NH₂/NH₃-terminated GaN(0001) (3:1 ratio, one ligand on every top Ga), etch step *Ga + *NH2 + HCl(g) → *Ga-Cl + NH3(g) (HCl turning NH2 into NH3), 1.05 nm² slab cell by r²SCAN+rVV10 (remark: not checked against measurements; a higher saddle may lie on the way; the polar slab has an unscreened field; the saddle covers only a later part of the step; the saddle may be that of another motion) -> activation barrier relative to the initial state 1.18 eV, E_TS relative to the separated reactants 0.29 eV
diamond cubic Si (Fd-3m), Pt on Si's site next to Te on Si's site, charge +1, spin 1/2, about Cs symmetry, nucleus: Si with 4 Si at 2.35 to 2.37 Å, 5.97 Å from the atom with the most spin, mean of 2 alike by hybrid DFT (HSE06) -> Voronoi spin population of the atom 0.022 electrons, PAW-sphere s spin population of the atom 0.002 electrons, p contribution to the site's PAW-sphere spin magnetisation 0.008 electrons, d-orbital spin population in the atom's PAW sphere 0.001 electrons
P42/nmc-phase Hf₀.₅Zr₀.₅O₂ whose cation sites are 6.25% Lu and whose O sites are 1.56% vacant, the vacancies compensating the dopant, Hf₁₅Zr₁₅Lu₂O₆₃ SQS supercell, one configuration, matched to the polar phase's (001) plane at -2% biaxial strain, own lowest-energy orientation by DFT (LDA) (remark: the same calculation in r2SCAN+rVV10 missed its lab check) -> relative energy (polar Pca2_1 film = 0) -5.2 meV per formula unit
clean monoclinic HfO₂(1̄11) surface, Cl atom (bonded to Mo, and to Hf of the surface; Cl-Mo 2.69 Å, Cl-surface Hf 2.54 Å) of intact adsorbed MoOCl4, areal coverage of 0.76 per square nanometer by r²SCAN ΔSCF on r²SCAN+rVV10 geometries (remark: not checked against measurements) -> chemical shift ΔE_b of the chlorine 2p3/2 binding energy relative to chlorine bonded to molybdenum in MoOCl₄ vapour -2.31 eV, Cl 2p3/2 CLS in the initial-state approximation, relative to Cl bonded to Mo in isolated MoOCl₄ molecules -1.53 eV, final-state component ΔE_final of the Cl 2p3/2 shift from Cl bonded to Mo in MoOCl₄ gas -0.78 eV
SiC (F-43m), S on C's site at the C core of the Lomer edge dislocation, Burgers vector 1/2⟨110⟩, line along ⟨110⟩, glide plane (001), core structure: 5/7 ring, one defect per 12.3 Å of line by HSE06 on r²SCAN geometries (remark: the same calculation in r2SCAN missed its lab check in Si; the crystal between the cell's cores is strongly sheared) -> segregation energy to the dislocation with E_F at VBM + 0.34 eV, sign chosen so that positive means attraction 1.06 eV, segregation energy to the dislocation with E_F at VBM + 2.18 eV, sign chosen so that positive means attraction 1.38 eV
the aqueous oxidation of the Si-Si bond of SiH(OH)2-SiH3 (a cluster model of silicon) by ClO⁻, 3 further explicit waters, etchant at 1 mol/L, an alternative to the lowest path found, one-step oxidation by DLPNO-CCSD(T)/CBS//B3LYP-D4 plus ωB97M-V/SMD solvation (remark: this method missed its lab check; rough, as a constrained structure stands in for a saddle; only the oxidant's O transfer was searched, and its Cl transfer may be much faster) -> activation free energy at 25 °C (largest rise from the reactants or any earlier minimum) 49.1 kJ/mol
hydroxylated anatase TiO₂(001) slab with 4.7 terminally bound OH per nm² of surface, O atom (in C2H5O; bonded to C, and to Ti of the surface; accepting an H bond from O) of the adsorbed product of the step OH* + EtOH → OEt* + H2O, areal coverage of 0.78 per square nanometer by PBEsol ΔSCF on r²SCAN+rVV10 geometries (remark: not checked against measurements; the real surface's full reconstruction is left out; the product may have lower forms) -> core-level O 1s binding-energy shift relative to O bonded to H and C in gaseous EtOH -1.93 eV
amorphous In-Ga mixed oxide with a molar In-to-Ga ratio of 1:1, O atom (bonded to 1 In and 2 Ga; 2.63 Å from the defect) at interstitial H (charge -1; as H on metal; nearest metals Ga at 1.5 Å, In at 2.3 Å, Ga at 3.2 Å, In at 3.3 Å and Ga at 3.3 Å) by LAK on r²SCAN geometries (remark: such values missed their lab check; a learned potential made the glass; usually not the lowest form at this charge) -> oxygen-17 quadrupolar coupling C_Q 3.89 MHz
VSi₂ (#180), Br bound to the Si vacancy, 5 V and 9 Si around the bromine atom by RPBE on rescaled r²SCAN geometries (remark: not checked against measurements; the lowest interstitial has a host atom off its site, which may take a high barrier to reach; in the undisturbed crystal it would dissolve less, bind to vacancies much more strongly and perhaps move faster) -> vacancy trapping energy of interstitial bromine neglecting zero-point energy (positive when trapping is favorable) 6.28 eV, trapping energy of interstitial bromine at the vacancy (positive if trapping is favourable, including r2SCAN zero-point energy) 6.27 eV
the gas-phase protolysis Ti(OH)Cl3 + H2O → Ti(OH)2Cl2 + HCl by transition-state theory with Eckart tunneling on PBE0-D3(BJ)//ωB97X-D3(BJ) (remark: the same calculation in ωB97M-V missed its lab check on rates) -> common logarithm of the high-pressure limiting rate coefficient in cm³ molecule⁻¹ s⁻¹ at 100 °C -18.7, common logarithm of the high-pressure limiting rate coefficient in cm³ molecule⁻¹ s⁻¹ at 200 °C -17.7, common logarithm of the high-pressure limiting rate coefficient in cm³ molecule⁻¹ s⁻¹ at 300 °C -17.0, common logarithm of the high-pressure limiting rate coefficient in cm³ molecule⁻¹ s⁻¹ at 400 °C -16.5
TiN (#225), free-standing (100) slab, 5.08 nm thick,, 24-layer slab by RPBE on rescaled r²SCAN geometries (remark: not checked against measurements) -> excess energy with respect to bulk at 0 K 0.024 eV/atom, excess energy per unit nominal surface area at 0 K 1.01 J m-2
B3 AlAs, Te–vacancy complex (TeAs–VAl), global-minimum configuration found for each charge state by DD-r²SCAN (remark: not checked against measurements) -> ΔV_rel (q = -2, E_F = E_V) -0.9 Å3, ΔV_rel (q = -2, E_F = E_C) 5.0 Å3, sensitivity of the defect formation energy to biaxial tensile strain in the (001) plane, charge state -2, electron chemical potential at the VBM 4 meV/%, strain sensitivity of the defect formation energy under [110] uniaxial tensile stress, signed minimum over orientations (q = -2, Fermi level at VBM) -5 meV/%, maximum strain derivative of the defect formation energy over orientations, uniaxial tension along [110], charge state -2, Fermi level at the VBM 9 meV/%
gas-phase dissociative electron attachment e⁻ + MoO2H(iPr-amd) → MoO2H + iPr-amd⁻, iPr-amd: N,N'-diisopropylacetamidinato by ωB97M-V//ωB97X-D3(BJ) (remark: not checked against measurements) -> thermochemical threshold at 0 K 2.70 eV
baddeleyite (ZrO₂), La–N complex (LaZr–NO), charge +3, spin 1/2, on the O site with 3 Zr at a mean 2.09 Å, about C1 symmetry, nucleus: N with 2 O at 1.34 to 1.36 Å, 2 Zr at 2.54 to 2.58 Å and 1 La at 3.00 Å, part of the defect and with the most spin by hybrid DFT (HSE06) -> p contribution to the site's PAW-sphere spin magnetisation 0.482 electrons
alpha-quartz SiO2 (P3221), S on O's site next to Zr on Si's site, charge -1, spin 1/2, about C1 symmetry, nucleus: Si with 4 O at 1.60 to 1.62 Å, 5.05 Å from the atom with the most spin by hybrid DFT (HSE06) -> Voronoi spin population of the atom 0.003 electrons, PAW-sphere s spin population of the atom 0.001 electrons, p contribution to the site's PAW-sphere spin magnetisation 0.001 electrons
unpassivated a-InGaZnO₄, one impact of a neutral 5 eV H atom, θ_i = 0°, aimed at a spot 0.1 Å from the highest-lying In atom, trajectory line 1.69 Å from O lying at the top and 0.10 Å from In lying 1.2 Å below the top, T = 0 K, depth counted down from the host's highest atom, negative above it by r²SCAN molecular dynamics (remark: one trajectory, not a mean; a learned potential made the glass) -> depth of the incident particle at 12.4 fs -0.84 angstrom, depth of the incident particle at 14.5 fs -1.46 angstrom, depth of the incident particle at 16.6 fs -2.08 angstrom
hydroxylated tetragonal SrTiO3(001), SrO-ended, with 3.3 OH that bridge two Sr and 3.3 lattice OH per nm², band of the Ti-O stretch of OH bonded to two Sr and Ti (mixed with the symmetric Sr-O stretch of OH bonded to two Sr and Ti; skeletal bend at OH bonded to two Sr and Ti; 3 modes per cell), 1.2 nm² cell by rev-vdW-DF2 (remark: such values missed their lab check in r2SCAN+rVV10; the real surface's full reconstruction is left out; less sure, as it couples to atoms that were held) -> intensity-weighted harmonic frequency ΣI_iω_i/ΣI_i 462 cm-1
As₂Se₃ (#12), Cd on the As site (CdAs), 4i site, CN = 6 (Se), d_avg = 2.68 Å, optimal growth limit for incorporation, with μ_Cd − μ_Cd(elemental) = -1.45 eV and μ_As − μ_As(elemental) = -0.31 eV by r²SCAN+rVV10 with HSE06 band edges + a hydrogenic model with r²SCAN's band mass (remark: not checked against measurements) -> formation energy in the 0 charge state with the Fermi level at the valence band maximum 0.73 eV
Hf-O bond scission in HfF₃-OSi(OH)₃ (Hf silicate cluster model) by aqueous HF in the presence of H₃O⁺, 3 additional explicit water molecules, 1 M preassociated etchant, incoming ligand binds to the metal first by LC-ωPBE-D3(BJ)/SMD//B3LYP-D4 (remark: this method missed its lab check; includes the metal's uptake of water; the metal may hold too few waters; forms with a further bridge, which can be much lower, were left out) -> G(reactant complex) − G(separated reactants) at 25 °C -57.5 kJ/mol, ΔG at 25 °C from the separated reactants to the first transition state (Hf–F bond formation with hydrogen transfer) -21.0 kJ/mol, ΔG(separated reactants → intermediate) at 25 °C, with the bond still intact and a new ligand other than water on the metal -69.1 kJ/mol, ΔG(isolated reactants → transition state 2) for cleavage of the Hf–O bond at 25 °C -53.7 kJ/mol, relative free energy of the product complex (PC) at 25 °C, with the sum of the isolated reactants set to zero -79.1 kJ/mol
P-InS/SnSe₂ with GaSe-type InS above SnSe₂, AbC AbbA stacking, stacking listed bottom to top, anions in uppercase, layers strained to a common in-plane lattice constant by HSE06-D3(BJ) on r²SCAN+rVV10 geometries (remark: not checked against measurements) -> electrostatic potential difference (vacuum above minus vacuum below) 4.0 mV
monoclinic Ga₂O₃, C–H complex (C_O–Hᵢ), O site, CN = 3 (Ga), d_avg = 1.91 Å, M = 0 μB (q = +3), 1 μB (q = +2), metastable at q = +3 by HISS (remark: it has rearranged away from the named sites; one charge is never the lowest (negative U); the host also self-traps holes; such barriers missed their lab check, and real ones can be far lower) -> classical hole capture barrier at charge +2 from the configuration coordinate diagram 0.11 eV, Marcus barrier for hole capture in charge state +2 0.12 eV
MgAl2O4 spinel (Fd-3m), Be on Mg's site, in the growth that favours it most, with chemical potentials relative to the elements of -0.36 eV for Be and -0.42 eV for Mg by r²SCAN with HSE06 band edges + a polaron self-interaction correction (remark: not checked against measurements) -> formation energy in the +1 charge state with the Fermi level at the valence band maximum -0.49 eV
gas-phase ligand exchange Cu(P(CH3)3)Cp + AlCl3 → Cu(P(CH3)3)Cl + AlCpCl2 by collision-limit rate theory on PBE0-D3(BJ)//ωB97X-D3(BJ) (remark: not checked against measurements; no saddle was found, and the real rate may be far lower; the pair may be trapped as a complex) -> decadic logarithm of an upper limit on the reaction rate constant in cm³ per molecule per second at 100 °C in the high-pressure limit -9.6, decadic logarithm of an upper limit on the reaction rate constant in cm³ per molecule per second at 200 °C in the high-pressure limit -9.6, decadic logarithm of an upper limit on the reaction rate constant in cm³ per molecule per second at 300 °C in the high-pressure limit -9.6, decadic logarithm of an upper limit on the reaction rate constant in cm³ per molecule per second at 400 °C in the high-pressure limit -9.5
α-Al2O3 (R-3c), Ca on Al's site next to a vacancy of O, charge 0, spin 1/2, about C1 symmetry, nucleus: Ca with 5 O at 2.09 to 2.44 Å, part of the defect, 3.03 Å from the atom with the most spin by hybrid DFT (HSE06) -> ⁴³Ca nuclear quadrupole coupling constant -4.60 MHz, nuclear quadrupole coupling asymmetry η 0.56, Voronoi spin population of the atom 0.185 electrons, PAW-sphere s spin population of the atom 0.036 electrons, p contribution to the site's PAW-sphere spin magnetisation 0.012 electrons, d-orbital spin population in the atom's PAW sphere 0.044 electrons
the reaction SiH3Cl* → SiH3* + Cl* on Co/Si-terminated CoSi(100) precovered with 1.3 iPr-amd per nm², 1.56 nm² cell, iPr-amd: N,N'-diisopropylacetamidinate by rev-vdW-DF2 (remark: the barrier may be too high, as the path starts above the reactants' lowest state) -> breaking Si-Cl bond distance at the TS 2.60 angstrom, modulus of the imaginary harmonic frequency of the transition structure on a rigid slab 67 cm-1, net Bader charge of the adsorbate at the transition state -0.43 e, zero-point energy correction to the forward activation energy -0.03 eV
β-Si3N4(10-10) with 4.5 NH2 and 4.5 NH per nm², band of the rock of NH2 bonded to Si (2 modes per cell) at the reacting site before the step N-H* + SiMe3(NMe2) → N-SiMe3* + HNMe2, 1.3 nm² cell by r²SCAN+rVV10 (remark: not checked against measurements) -> out-of-plane IR intensity per cell 0.1 km/mol
HfZrO4 (Pc), Y on Zr's site next to interstitial H, polar orthorhombic phase, Hf and Zr in alternate (001) planes, charge -1, spin 1/2, about C1 symmetry, nucleus: Zr with 7 O at 2.11 to 2.28 Å and 1 H at 2.50 Å, with the most spin by hybrid DFT (HSE06) (remark: not checked against measurements; this charge is never the stable one) -> ⁹¹Zr quadrupole coupling constant C_Q 29.4 MHz, nuclear quadrupole coupling asymmetry η 0.17
one Mn adatom at the A step of Ru(0001), the step with a square microfacet by transition-state theory on PBEsol (remark: the same calculation in r2SCAN+rVV10 missed its lab check on barriers) -> k_edge per path for hopping along the step foot (T = 25 °C) 780 s⁻¹, k_edge per path for hopping along the step foot (T = 100 °C) 71000 s⁻¹, k_edge per path for hopping along the step foot (T = 250 °C) 1.2e+07 s⁻¹, k_edge per path for hopping along the step foot (T = 400 °C) 2.1e+08 s⁻¹
SiH₂N(C(CH₃)(NCH₃))(CH₃)* + H* formation from SiH₃N(C(CH₃)(NCH₃))(CH₃)* on (110)-oriented, Co/Si-terminated CoSi₂ by harmonic transition-state theory on RPBE//rev-vdW-DF2 (remark: it probably has a faster way to split) -> lg(k_rev/s⁻¹) at 300 °C, site-normalised, unit coverages 0.6, log10 γ at 300 °C, γ = reaction probability per gas-surface collision -14.7
pristine Rh(111), W atom (in F4W; bonded to 4 F, and to Rh of the surface) of the adsorbed product of the step WF5* → WF4* + F* (earlier: WF6 dissociates at its bond to F), areal coverage of 1.01 per square nanometer by r²SCAN ΔSCF on r²SCAN+rVV10 geometries (remark: its lab check passed, but had no case like this; its calibration, in a metal, may not carry over; the product may have lower forms; less sure for a transition metal in a compound) -> W 4f7/2 core-level binding energy relative to E_F (calibrated against one experimental peak) 34.17 eV
HfSiO4 (I41/amd), B on Si's site next to P on Si's site, charge 0, Cs symmetry, atom: the defect's P, with 4 O as neighbours by DFT (r2SCAN) -> largest eigenvalue of the on-site force-constant matrix (all other atoms held fixed) 74.9 eV/Å², intermediate principal value of the onsite force-constant tensor Φ_ii (all other atoms clamped) 56.9 eV/Å², smallest eigenvalue of the on-site force-constant matrix with all other atoms held fixed 56.7 eV/Å²
Nb₄N₃ (#139), Mn dissolved, chemical potentials bounded by the elemental phases or spontaneous vacancy formation, competing compounds not considered by optB86b-vdW on r²SCAN geometries (remark: not checked against measurements; this route is in doubt) -> activation energy for interstitial diffusion at equilibrium under Nb-rich conditions, referenced to the most stable site 4.49 eV, activation energy for interstitial diffusion at equilibrium under N-rich conditions, referenced to the most stable site 6.51 eV